Simulation summary

Formula  System  Functional  Remark  Bader charge of the reacting Cl atom at the transition state [e]
Ru(10-10) with its terrace covered by 1.1 Cl per nm²  etch step *RuOCl + *Cl → RuOCl2(g) (the Ru is an adatom, and takes Cl from the terrace), 0.92 nm² cell  r2SCAN+rVV10  r2SCAN+rVV10's magnetism here may be an artefact  -0.51